At the r2SCAN level, HfAs [#63] shows a ρ of 10.91 g/cm^3, a signed distance to the hull of all other phases (positive above) of 88 meV/atom, an E_coh per atom of 5.72 eV/atom and a density of states at the Fermi energy of 0.47 per eV per atom.

According to r2SCAN, Ti8Rh7Al15 [#44] has a ρ of 5.58 g/cm^3, a signed distance to the hull of all other phases (positive above) of -48 meV/atom, an E_coh per atom of 5.15 eV/atom and a density of states at the Fermi energy of 0.54 per eV per atom.

According to r2SCAN+rVV10, cubic antiperovskite Ba3SnO has a ρ of 5.65 g/cm^3, a signed distance to the hull of all other phases (positive above) of -69 meV/atom, an E_coh per atom of 4.27 eV/atom and a density of states at the Fermi energy of 0.02 per eV per atom.

At the r2SCANh level, Ga24Al7SbN32 [#1] (non-spin-polarized) shows a ρ of 5.61 g/cm^3.

At the r2SCAN level, PrPdIn [#189] shows a ρ of 8.51 g/cm^3, a signed distance to the hull of all other phases (positive above) of -47 meV/atom and a density of states at the Fermi energy of 0.87 per eV per atom.

At the r2SCAN level, MoRu2 [Cmcm] shows a ρ of 11.63 g/cm^3, a signed distance to the hull of all other phases (positive above) of 79 meV/atom, an E_coh per atom of 6.04 eV/atom and a density of states at the Fermi energy of 0.95 per eV per atom.

According to r2SCAN+rVV10, CsBaNbSe4 [#11] has a ρ of 4.62 g/cm^3, a signed distance to the hull of all other phases (positive above) of -27 meV/atom and an E_coh per atom of 4.49 eV/atom.

According to r2SCAN, ordered ZnSe0.875S0.125 [#216] has a ρ of 5.15 g/cm^3, a signed distance to the hull of all other phases (positive above) of 5 meV/atom and an E_coh per atom of 2.89 eV/atom.